Calculated properties

1. Si$_{0.5}$Ge$_{0.5}$(100)(2×1)-H with all dimer atoms singly H-terminated, reaction Si-H* + AlMe3 → Si-AlMe2* + CH4 (ligand exchange on a hydrogen-ended surface), surface supercell of 1.22 nm²: rev-vdW-DF2//r²SCAN+rVV10 (remark: not checked against measurements; one random arrangement of the alloy) adsorption energy before reaction (negative if bound) -0.47 eV, reaction energy (from the separated reactants to the separated products) -0.73 eV, reaction energy (from the separated reactants to the adsorbed products, before desorption) -0.88 eV, desorption energy of the gaseous product 0.16 eV
2. the gas-phase dissociative ionization e⁻ + MoO2Cl(NMe2) → MoO2(NMe2) + Cl⁺ + 2 e⁻: ωB97M-V//ωB97X-D3(BJ) (remark: not checked against measurements) thermochemical threshold energy at 0 K 17.24 eV